Simulation summary

crystal & space group & system & theory & remark & a_iso(⁹¹Zr) [MHz] \\
\hline
baddeleyite (zirconia) & - & Ga-Ta pair (Ga_{Zr}–Ta_{Zr}), charge -1, spin 1/2, about C1 symmetry, nucleus: Zr with 7 O at 2.06 to 2.33 Å, 3.27 Å from the atom with the most spin & PBEsol on HSE06 geometries & hardly checked against measurements for such a metal; the isotropic part is numerically unsure by about 3 MHz; the isotropic part lacks core polarization & 14.0 \\
HfZrO4 & Pc & N on O's site next to Y on Zr's site, polar orthorhombic phase, Hf and Zr in alternate (001) planes, charge +3, spin 1/2, on the O site with 1 Hf and 2 Zr at a mean 2.11 Å, about C1 symmetry, nucleus: Zr with 7 O at 2.07 to 2.36 Å, 3.2 Å from the atom with the most spin & DD-PBE0 on HSE06 geometries & the isotropic part is numerically unsure by about 3 MHz; the isotropic part lacks core polarization & -15.6 \\